With LDA, we obtain for CrFe$_{5}$Al$_{2}$ (I4/mmm) (+2.4% uniaxial strain parallel to [001]) a near-Fermi-level density of states (DOS, window half-width ≈ 0.2 eV) of 0.999 states/eV per atom, a spin polarization near E$_{F}$ of 22.80 %, a largest atomic spin magnetic moment of 1.880 μB, a magnetocrystalline anisotropy energy (positive for an easy axis) of -0.005 meV/atom, a magnetocrystalline anisotropy energy density (positive for an easy axis) of -0.071 MJ/m³ and a local orbital moment on the most magnetic species of 0.017 μB.
Calculations on PdTe (P63mc) with WC yield a near-Fermi-level density of states (DOS, window half-width ≈ 0.2 eV) of 0.854 states/eV per atom and an avg. Fermi velocity v$_{F}$ of 5.324 10⁵ m/s.
Calculations on PtSn$_{4}$ (Ccce) (under +1.5% shear between [010] and [001]) with HSE12s yield a near-Fermi-level density of states (DOS, window half-width ≈ 0.2 eV) of 0.249 states/eV per atom, an E(ε) − E(0) of 0.553 meV/atom and a shear stress τ of 0.441 GPa.
Calculations on MgZrPdAg (F-43m) (same cell size and shape as MgZrPdZn) with vdW-DF-cx yield a near-Fermi-level density of states (DOS, window half-width ≈ 0.2 eV) of 0.759 states/eV per atom and an avg. Fermi velocity v$_{F}$ of 4.027 10⁵ m/s.
Calculations on BaGaGeF (P4/nmm) with optB88-vdW (remark: doubtful) yield a near-Fermi-level density of states (DOS, window half-width ≈ 0.2 eV) of 0.123 states/eV per atom.
Calculations on eta-AuSn$_{4}$ (Ccce) with LDA (remark: doubtful: the k-mesh, or the interpolation on it, may be too coarse) yield a near-Fermi-level density of states (DOS, window half-width ≈ 0.2 eV) of 0.414 states/eV per atom.
With OFR2, we obtain for TiPd2Ag4 (C2/m) (-0.5% uniaxial strain along [010]) a near-Fermi-level density of states (DOS, window half-width ≈ 0.2 eV) of 0.464 states/eV per atom.
With PBEsol, we obtain for CuGe (P2$_{1}$3) a near-Fermi-level density of states (DOS, window half-width ≈ 0.2 eV) of 0.350 states/eV per atom.
With PBEsol, we obtain for AmO$_{2}$ (americium(IV) oxide) (P4$_{2}$/mnm) (remark: doubtful) a near-Fermi-level density of states (DOS, window half-width ≈ 0.2 eV) of 0.759 states/eV per atom and a spin polarization near E$_{F}$ of 100 %.
With r²SCAN+rVV10, we obtain for WPt$_{2}$Co (Cmcm) (at 6 GPa) a near-Fermi-level density of states (DOS, window half-width ≈ 0.2 eV) of 0.837 states/eV per atom, a spin polarization near E$_{F}$ of -9.64 % and a largest atomic spin magnetic moment of 1.732 μB.
With SCAN, we obtain for Na2AgAuSe2 (P-6m2) a near-Fermi-level density of states (DOS, window half-width ≈ 0.2 eV) of 0.036 states/eV per atom.
Calculations on Ba$_{2}$IrAu (R3m) ((0001) plane strained biaxially by +2.4%) with revTPSS (remark: doubtful: the average over energy may be far from the value at the Fermi level itself, and can even change the other way) yield a near-Fermi-level density of states (DOS, window half-width ≈ 0.2 eV) of 0.722 states/eV per atom.